Computed values

At the PBEsol level, InGaNAs (P3m1) (+3.6% uniaxial strain along [1-100]) shows an average lateral strain of -1.167 %.

According to PBE, MgCdZnO3 (P3m1) ([1-100] axis strained uniaxially by -0.75%) has an average lateral strain of 0.241 %.